Computed values

Formula  Case  Theory  Remark  Segregation energy from a substitutional site in bulk NiSi (negative if bound) [eV]
S substituting for Ni at the (110) twin boundary in MnP-type NiSi  substituting for Ni 1.6 Å from the boundary plane, one solute atom per 0.68 nm²  r2SCAN  not checked against measurements  -0.35